Calculated properties

Ni2Al3Si in I4/mmm was studied in r2SCAN meta-GGA, where its heat of formation equals -0.35 eV atom⁻¹.
PdSbAs in P2$_{1}$3 was studied in r2SCAN meta-GGA, where its net magnetization equals 0.00 Bohr magnetons per atom.
the copper cobalt palladium telluride CuCo$_{4}$Pd$_{2}$Te$_{12}$ in P$\bar{3}$1m was studied in r2SCAN+rVV10, where its V/N equals 22.3 Å^3/atom.
melilite-type strontium magnesium disilicate was studied in r2SCAN+rVV10, where its net magnetization equals 0.00 Bohr magnetons per atom.
the cobalt silver germanide Co$_{18}$Ag$_{20}$Ge$_{3}$ in P$\bar{3}$ was studied in r2SCAN meta-GGA (remark: the magnetic order is undecided), where its largest atomic magnetic moment equals 1.97 μB, its saturation magnetisation μ_0M_s equals 0.63 T, its magnitude of the spin polarisation P at the Fermi energy equals 43 % and its lowest energy among non-FM spin configurations, referenced to FM equals 0.0 meV per magnetic atom.
Ga$_{4}$SbAs$_{3}$ in I$\bar{4}$2m was studied in r2SCAN+rVV10, where its V/N equals 23.9 Å^3/atom.
Si(HPO$_{4}$)$_{2}$ in P1 was studied in the RPA on parting layers (on PBEsol's orbitals, with r2SCAN+rVV10's spacing and relaxation), where its exfoliation energy in the random phase approximation equals 28.3 meV/Å².
Within r2SCANh, TlLa15In15IrO48 in P1 is found to have a computed bandgap energy of 1.65 eV.